We ran HSE on a neutral W vacancy in Co2WSi3 (P-4m2) (24-atom cell, from the pure elements) (remark: doubtful: it includes the strain energy of another functional's geometry) and found that its formation energy is 2.41 eV.
When substitutional Mg on the Al site (MgAl) (site 1 of 3) in rhombohedral Al7NAs6 (R3, #146) (1-in-21 replacement) is calculated with HSE (remark: doubtful), the total spin moment ms of the cell is 1 Bohr magnetons.
When a sheet of monoclinic hafnium titanium vanadium selenide (HfTiV2Se8) (C2/m, #12) (thickness of 2 layers) is calculated with r²SCAN, the density of states within about 0.2 eV of the Fermi energy is 0.283 states/eV per atom, the spin polarisation in the vicinity of the Fermi level is 63.58 % and the largest local spin magnetic moment μ_spin is 1.409 Bohr magnetons.
We ran HSE on an orthorhombic Ag3PTe4(110) slab (Pmn21, #31) (11.3 Å thin film) and found that its average nearest-neighbor distance is 2.577 Å, its geometric slab thickness excluding atomic radii is 10.09 Å and its shortest interatomic distance is 2.446 Å.
We ran GGA-PBEsol on substitutional Pb on the As site (PbAs) in hexagonal Zr4C2SbAs (P-6m2, #187) (1-in-4 replacement) and found that its density of states within about 0.4 eV of the Fermi energy is 0.459 states/eV per atom.
When cubic Nb4MnFe3 intermetallic (Im-3m, #229) is calculated with r²SCAN, the atomic volume is 14.5 A^3/atom.
When a neutral S vacancy (site 3 of 3) in Pb6S5Te (P-3m1) (36-atom cell) is calculated with HSE, the calculated width of the largest electronic gap close to EF is 0.476 eV and the calculated gap between the highest occupied and lowest unoccupied levels is 0.463 eV.
When a neutral vacant Rh site (VRh) in orthorhombic Ti2Rh intermetallic (Cmcm, #63) (supercell size: 36 atoms) is calculated with r²SCAN, the density of states within about 0.4 eV of the Fermi energy is 0.848 states/eV per atom.
When a neutral Ti antisite on the Rh site (TiRh) in tetragonal Ti2CrRh intermetallic (P4/mmm, #123) (supercell size: 32 atoms) is calculated with r²SCAN, the density of states within about 0.4 eV of the Fermi energy is 0.867 states/eV per atom.
When trigonal Ta2Nb2Cr3 intermetallic (P3m1, #156) is calculated with PET-OMat-S (machine-learned potential), the atomic volume is 15.6 A^3/atom.
We ran mBEEF on a (010) slab of monoclinic cesium palladium bromide (CsPdBr3) (C2/m, #12) (5.4 Å thin film) (remark: doubtful: it includes the strain energy of another functional's geometry) and found that its surface energy γ is 0.08 J/m².
When a neutral H interstitial (H(i)) in monoclinic tantalum niobium phosphide (TaNb2P3) (Cm, #8) (48-atom supercell, elemental reference states) is calculated with MACE-MPA-0 (machine-learned potential), the formation energy is 0.00 eV.
When the (010) surface of Ta2Se3 (P21/m) (10.1 Å film) is calculated with r²SCAN, the conduction band minimum below the vacuum level is 4.45 eV.
When triclinic Sn2Ti2ZrHfS12 (P1, #1) is calculated with r2SCAN+D3(BJ), the average electron effective mass is 0.71 m_e.
When a (11-20) slab of trigonal titanium platinum nickel germanide (Ti3Pt2NiGe3) (P3m1, #156) (6.2 Å thin film) is calculated with HSE, the calculated bandgap energy is 0.00 eV.
When a neutral vacant Se site (VSe) (site 2 of 3) in monoclinic tantalum palladium selenide (Ta2PdSe6) (C2/m, #12) (supercell size: 27 atoms) is calculated with TM, the density of states within about 0.4 eV of the Fermi energy is 0.228 states/eV per atom.
When a rhombohedral ordered Hg0.5Zn0.5O(11-20) slab (R-3m, #166) (8.0 Å thin film) is calculated with GGA-PBEsol, the ionization potential (IP) is 5.47 eV.
When substitutional Fe on the Ti site (FeTi) in monoclinic titanium trisulfide (P21/m, #11) (1-in-8 replacement) is calculated with MACE-MPA-0 (machine-learned potential) (remark: doubtful: it includes the strain energy of another functional's geometry), the energy of substitution is 4.03 eV.
We ran r²SCAN on substitutional Ge on the Pt site (GePt) in rhombohedral platinum telluride (PtTe) (R-3m, #166) (1-in-14 replacement) and found that its density of states within about 0.4 eV of the Fermi energy is 0.449 states/eV per atom.
We ran r²SCAN on Na2CdSiSe3S (Cm) and found that its average electron effective mass is 0.25 m_e.
We ran HSE on the (001) surface of V2MoO6 (P42/mnm) (8.2 Å film) (remark: doubtful: it includes the strain energy of another functional's geometry) and found that its surface energy γ is 0.98 J/m².
When substitutional Zn on the Ga site (ZnGa) (5-fold site) in orthorhombic La2Cu4Ga3Sn intermetallic (C222, #21) (1-in-9 replacement) is calculated with r²SCAN (remark: doubtful: it includes the strain energy of another functional's geometry), the energy of substitution is 0.72 eV.
When tetragonal hafnium zirconium palladium arsenide (Hf2ZrPd4As4) (I-42m, #121) is calculated with GGA-PBEsol, the highest Γ-point phonon frequency of the simulation cell is 232.9 cm-1.
We ran PET-OMat-S (machine-learned potential) on a TiNiSi-type NiMnGe(010) slab (5.4 Å thin film) and found that its surface energy γ is 1.69 J/m².